First-principles data

Compound; Space group; System; Functional; Result; measured
Sc2InGaO6; P-3m1; -; GGA-PBEsol; average electron effective mass 0.28 mₑ; -
orthorhombic AlSb; Cmcm; -; HSE; computed E_gap 0.00 eV; AlSb (F-43m): band gap = 1.58 eV (indirect)
tetragonal AgAl4Ni2Ru; P4/mmm; -; DFT-LDA; D(E) averaged from about 0.2 eV below to about 0.2 eV above EF 0.463 states/eV per atom; -
rhombohedral AlCdInO4; R3m; under uniaxial strain of +2% in the [11-20] direction; r2SCAN+D4; computed smallest valence-to-conduction band gap at the same k-point 1.609 eV; -